{"formula": "TaN(001)/a-Al2O3/TaN(001) MIM structure with 4.8 added oxygen atoms per nm²", "case": "F on O's site (2.1 Å into the amorphous Al2O3 from the electrode's outer plane; nearest its centre are F at 0.0 Å, Al at 1.9 Å and Ta at 2.2 Å) in a stack", "xc": "PBEsol on r2SCAN geometries", "remark": "atoms' shifts narrowly missed their lab check; one small model of the interface; the stack has a lower, rebuilt form", "defect-induced initial-state Al 2p CLS of a single atom at 1.9 Å from the centre of the defect [eV]": 0.31, "defect-induced initial-state Ta 4f CLS of a single atom at 2.2 Å from the centre of the defect [eV]": -0.09, "defect-induced initial-state Al 2p CLS of a single atom at 2.3 Å from the centre of the defect [eV]": 0.24, "initial-state O 1s BE shift due to the defect for the atom with the lower of 2 distinct values 2.6 Å from its center [eV]": 0.12, "defect-induced chemical shift of the oxygen 1s binding energy (initial state, one atom, higher-valued of 2 environments at 2.6 Å from the defect centre) [eV]": 0.22, "initial-state O 1s BE shift due to the defect for the atom with the lower of 2 distinct values 2.8 Å from its center [eV]": -0.15}